First-principles data

r²SCAN run on NbLa₂LiO₆ [#146] (remark: doubtful) finished: direction-averaged hole mass m_h (harmonic mean) = 1.534 m0
HSE06 run on LiNbO3-type magnesium metasilicate finished: calculated minimum direct band gap = 7.591 eV; vs experiment: MgSiO3 (enstatite, Pbca): band gap 8.8 eV (300 K, normal-incidence specular reflectance)
PBEsol run on ordered LiCl₀.₇₅Br₀.₂₅ [#221], -1.2% biaxial strain parallel to (001) finished: E(ε) − E(0) = 1.080 meV/atom, ⟨σ_∥⟩ (tension positive) = -0.865 GPa
HSE06 run on ZrCaN₂ [#166] finished: calculated energy gap = 1.42 eV
r²SCAN run on PtMo [#123] finished: density of states N(E) averaged over approximately E_F ± 0.2 eV = 0.795 states/eV per atom, average Fermi velocity = 4.741 10⁵ m/s, ħω_p (directional average) = 6.723 eV, ab-plane unscreened plasma frequency = 7.116 eV, Drude plasma energy ħω_p along the c axis = 5.858 eV, directionally averaged resistivity–mean free path product = 6.980 10⁻¹⁶ Ω m²
PET-OMat-S (machine-learned potential) run on Ag₃CuO₂ [#12] (remark: doubtful: the cell and its end members may not have kept one structure) finished: ΔH_mix relative to Cu₂O (Cmcm) and Ag₂O (Cmcm) = -39.06 meV/atom
HSE06 run on ZnHf₂N [#166], +1.2% biaxial strain parallel to (0001) finished: average volume per atom = 15.8 Å3/atom
PBEsol run on NbTa₂Si [#40] (remark: doubtful: the cell and its end members may not have kept one structure) finished: ΔH_mix relative to Nb₃Si (Pm3̄n) and Ta₃Si (Pm3̄n) = 1.108 meV/atom
revPBE0+SOC run on Ag₂CaBaAs₂ [#164] finished: average volume per atom = 25.6 Å3/atom
PBEsol run on ordered Rb₀.₅K₀.₅F [#225] finished: average volume per atom = 17.5 Å3/atom
LDA run on cadmium thioindate [#82] finished: direction-averaged hole mass m_h (harmonic mean) = 0.338 m0; vs experiment: CdIn2S4 (Fd-3m): hole mass 0.3 m_e
DD-RSH-CAM run on SiN₂ [#205], uniaxial strain ∥ [110]: +0.5% finished: calculated minimum direct band gap = 8.239 eV